Simulation summary

4H-NbSe2 in P-6m2, two-dimensional (2D) nanosheet, 1L nanosheet; optB88-vdW; electronic DOS in a window of about ±0.2 eV centered on the Fermi energy: 0.912 states/eV per atom
Sn3Cu2AuNi6 in P-3m1, (10-10) face, film thickness 7.3 Å; r2SCAN+rVV10; electronic DOS in a window of about ±0.2 eV centered on the Fermi energy: 0.663 states/eV per atom